Formula, Symmetry, Functional, Static dielectric constant, experiment
NaAgMoO4, Pnma, DFT (r2SCAN), 8.2, "NaAgMoO4 (spinel-like): static permittivity 7.9 (ceramic, microwave, sintered at 400 C)"
CaYAsSe, R3m, r²SCAN and r²SCAN+rVV10, 17.3, -
Sr3AsN, Pnma, r²SCAN and r²SCAN+rVV10, 22.8, -
GaO, P41212, DFT (r2SCAN), 6.9, -
Sr3GeO5, I4cm, DFT (r2SCAN), 21.2, -
AgMgCrF6, P-31c, r²SCAN+U and HSE06, 5.2, -
AgZn(SO4)2, C2/m, PBEsol+U, 11.8, -
Sn2O(SO4), P-42_1c, DFT (r2SCAN), 16.7, -
CoSbAsO6, P-31c, r²SCAN+U and HSE06, 10.6, -
CuCoP2O7, P1, r²SCAN+U and HSE06, 10.4, -
SrAg2(CO3)2, P-3, r²SCAN and r²SCAN+rVV10, 6.9, -
KAl3(SO4)2(OH)6, R-3m, DFT (r2SCAN), 5.6, -
Sr3PbNiO6, R-3c, r²SCAN+U and HSE06, 13.5, -
Te2Se, P6_3mc, r²SCAN and r²SCAN+rVV10, 131.0, -
Mg2InPN4, Pmn2_1, DFT (r2SCAN), 9.2, -
CaFeOSe, Pnma, r²SCAN and HSE06, 10.1, -
HfV3O9, Cc, r²SCAN+U and HSE06, 13.1, -
Ga2TiO5, C2/c, DFT (r2SCAN), 68.5, -
Ga3SiCN3, Pm, DFT (r2SCAN), 10.1, -
ZnIn2Te3S, P1, r²SCAN and r²SCAN+rVV10, 11.3, -
Ag2FeGaO4, P-3m1, r²SCAN+U and HSE06, 11.8, -
Sr2SeS, R-3m, r²SCAN and r²SCAN+rVV10, 10.2, -
α-MnF4, -, r²SCAN+U and HSE06, 5.2, -
LiCuO2, C2/m, DFT (r2SCAN), 13.5, -